C interstitial at the Σ3 (111)[1$\bar{1}$0] symmetric tilt grain boundary of CsCl-type NiAl, solute coverage of 1.76 nm⁻² | RPBE (remark: not checked against measurements) | segregation energy at the most favorable site relative to the corresponding bulk NiAl site, negative if segregating: -1.14 eV